With MS2, we obtain for a neutral P-on-Ga antisite (site 4 of 5) in InGa5P5Sb [P3m1] (36-atom cell, from the pure elements) (remark: doubtful: it includes the strain energy of another functional's geometry) a defect formation enthalpy ΔH$_{f}$ of 2.9 eV.
With MACE-MPA-0 (machine-learned potential), we obtain for a neutral oxygen monovacancy (V(O)) (next to 2 Ge and 1 Ti) in Ge2O8SnTi [Cmmm, no. 65] (24-atom supercell, referenced to the pure elements) a defect formation enthalpy ΔH$_{f}$ of 4.1 eV.
With r²SCAN+D3(BJ), we obtain for neutral interstitial fluorine (F$_{\mathrm{i}}$) in ordered Ge$_{0.5}$Si$_{0.5}$O$_{2}$ [C2] (36-atom cell, from the pure elements) (remark: doubtful: it includes the strain energy of another functional's geometry) a defect formation enthalpy ΔH$_{f}$ of 0.0 eV.
Calculations on a neutral zinc-site vacancy (V$_{\mathrm{Zn}}$) in rock-salt ZnO [Fm$\bar{3}$m] (32-atom cell, Zn-rich) with WC (remark: doubtful: it includes the strain energy of another functional's geometry) yield a defect formation enthalpy ΔH$_{f}$ of 4.7 eV.
With LDA, we obtain for a neutral strontium-site vacancy (V$_{\mathrm{Sr}}$) (site 2 of 2) in Sr$_{3}$P$_{4}$ [P1] (28-atom cell, P-rich) (remark: doubtful: it includes the strain energy of another functional's geometry) a defect formation enthalpy ΔH$_{f}$ of 2.2 eV.
Calculations on a neutral tungsten-site vacancy (V$_{\mathrm{W}}$) in a sheet of WS$_{2}$ (36-atom cell, W-rich) with PBE yield a defect formation enthalpy ΔH$_{f}$ of 6.5 eV.
With BLYP, we obtain for neutral antisite sodium on the germanium sublattice (Na$_{\mathrm{Ge}}$) in Al$_{2}$Na$_{2}$SiGe [P4mm] (24-atom cell, from the pure elements) (remark: doubtful: it includes the strain energy of another functional's geometry) a defect formation enthalpy ΔH$_{f}$ of 2.1 eV.
With LDA, we obtain for neutral interstitial hydrogen (H$_{\mathrm{i}}$) in Sc$_{2}$YN$_{3}$ [P$\bar{3}$m1] (24-atom cell, from the pure elements) (remark: doubtful: it includes the strain energy of another functional's geometry) a defect formation enthalpy ΔH$_{f}$ of 0.2 eV.
Calculations on a neutral carbon-site vacancy (V$_{\mathrm{C}}$) (next to 3 Hf and 3 Ta) in Ta$_{3}$Hf$_{2}$C$_{5}$ [C2/m] (30-atom cell, from the pure elements) with PET-OMat-S (machine-learned potential) yield a defect formation enthalpy ΔH$_{f}$ of 0.9 eV.
Calculations on a neutral germanium-site vacancy (V$_{\mathrm{Ge}}$) (site 1 of 3) in ordered Sn$_{0.1}$Si$_{0.4}$Ge$_{0.5}$ [I$\bar{4}$m2] (30-atom cell, from the pure elements) with PBE yield a defect formation enthalpy ΔH$_{f}$ of 1.1 eV.
With PBE+D3(BJ), we obtain for a neutral Al-on-Mg antisite in MgGaAlO4 [Imma] (28-atom cell, from the pure elements) (remark: doubtful: it includes the strain energy of another functional's geometry) a defect formation enthalpy ΔH$_{f}$ of 2.0 eV.
Calculations on a neutral tellurium-site vacancy (V$_{\mathrm{Te}}$) (site 1 of 2) in IrSeTe [R3] (24-atom cell, from the pure elements) with PBE yield a defect formation enthalpy ΔH$_{f}$ of 1.6 eV.